Computed values

Compound; Symmetry; Method; Remark; Result; measured
Al6O16TaV3; P-1; HSE06; -; "maximum local magnetic moment 1.52 μB; saturation magnetization 0.00 T; energy gain of the FM state over the most stable alternative spin configuration -2 meV per magnetic atom"; -
AlFe3O6; Pna2_1; r²SCAN+U; -; "maximum local magnetic moment 3.88 μB; saturation magnetization 0.00 T; energy gain of the FM state over the most stable alternative spin configuration -206 meV per magnetic atom"; -
Cr2N3W2; P-3m1; r2SCAN; -; "maximum local magnetic moment 2.25 μB; saturation magnetization 0.00 T; absolute spin polarisation at the Fermi level 0.00 %; energy gain of the FM state over the most stable alternative spin configuration -188.2 meV per magnetic atom"; -
AgF3Ni; Pnma; r²SCAN+U; -; "maximum local magnetic moment 1.74 μB; saturation magnetization 0.00 T; energy gain of the FM state over the most stable alternative spin configuration -51 meV per magnetic atom"; -
B2CuO4; Pc; r²SCAN+U; -; "maximum local magnetic moment 0.72 μB; saturation magnetization 0.00 T; energy gain of the FM state over the most stable alternative spin configuration -2 meV per magnetic atom"; -
CuMgO2; Pmma; r²SCAN+U; -; "maximum local magnetic moment 0.63 μB; saturation magnetization 0.00 T; energy gain of the FM state over the most stable alternative spin configuration -94 meV per magnetic atom"; -
CoBr2; Pnma; r²SCAN+rVV10; -; "maximum local magnetic moment 2.55 μB; saturation magnetization 0.00 T; energy gain of the FM state over the most stable alternative spin configuration -31 meV per magnetic atom"; CoBr2 (hexagonal, P-3m1): ordered moment 2.8 μB (for Co, neutron diffraction)
HfPt6V; Fm-3m; r2SCAN; -; "maximum local magnetic moment 1.84 μB; saturation magnetization 0.15 T; absolute spin polarisation at the Fermi level 51 %; energy gain of the FM state over the most stable alternative spin configuration 75 meV per magnetic atom"; -
Ca3Fe4Ru2Si6; C2/m; r2SCAN; -; "maximum local magnetic moment 2.44 μB; saturation magnetization 0.00 T; absolute spin polarisation at the Fermi level 0.00 %; energy gain of the FM state over the most stable alternative spin configuration -6.4 meV per magnetic atom"; -
Al2Fe4ScTa; P4/mmm; r2SCAN; -; "maximum local magnetic moment 2.26 μB; saturation magnetization 0.00 T; absolute spin polarisation at the Fermi level 0.00 %; energy gain of the FM state over the most stable alternative spin configuration -10 meV per magnetic atom"; -
Al2Mn4TiV; P4/mmm; r2SCAN; -; "maximum local magnetic moment 3.12 μB; saturation magnetization 0.87 T; absolute spin polarisation at the Fermi level 2 %"; -
O6Sr3TiY; R-3c; r2SCAN; -; "maximum local magnetic moment 0.51 μB; saturation magnetization 0.00 T; energy gain of the FM state over the most stable alternative spin configuration -70 meV per magnetic atom"; -
CoSe5Sr2Te; I-4m2; r2SCAN; -; "maximum local magnetic moment 2.05 μB; saturation magnetization 0.00 T; absolute spin polarisation at the Fermi level 0.00 %; energy gain of the FM state over the most stable alternative spin configuration -131 meV per magnetic atom"; -
CaCo2MgN2; P-4m2; r2SCAN; -; "maximum local magnetic moment 1.38 μB; saturation magnetization 0.00 T; absolute spin polarisation at the Fermi level 0.00 %; energy gain of the FM state over the most stable alternative spin configuration -184.6 meV per magnetic atom"; -
GeMnN5Si2; Cm; r²SCAN+rVV10; -; "maximum local magnetic moment 2.96 μB; saturation magnetization 0.00 T; energy gain of the FM state over the most stable alternative spin configuration -368 meV per magnetic atom"; -
ZrTi3C2; P-3m1; r2SCAN; the magnetic order is undecided; "maximum local magnetic moment 0.05 μB; saturation magnetization 0.06 T; absolute spin polarisation at the Fermi level 8 %"; -